monoclinic Pt3Se4Te2 (#8) by vdW-DF3-opt2 (remark: doubtful: it includes the strain energy of another functional's geometry) → formation energy -0.3 eV/atom
Ni2Sn2Sb (P21/m) by HSE06 → computed band gap 0.0 eV